extra Mg atom in organosilicate glass (SiCOH) with one methyl group to three Si, charge 0, mean over cells' lowest sites
functional: r²SCAN
remark: this method missed its lab check; the glass is a bond-switching model
d_NN of Mg: 1.86 Å

Mg dissolved interstitially in amorphous silicon nitride SiN:H with 20% H, charge 0, mean over cells' lowest sites
functional: r²SCAN
remark: this method missed its lab check; the glass is a bond-switching model; the guest binds to a flaw of the glass in some cells
d_NN of Mg: 1.97 Å